the coincidence interface of B20 CoSi(001) with Ru(0001) (matched at 5:15 surface cells, rotated by 11.6°, Ru strained by 2.5% and -1.4%) was studied in r2SCAN (remark: an idealized interface; the interface was relaxed in a higher electronic state), where its shortest Co-Ru distance across the interface equals 2.32 Å and its shortest Si-Ru distance across the interface equals 2.28 Å.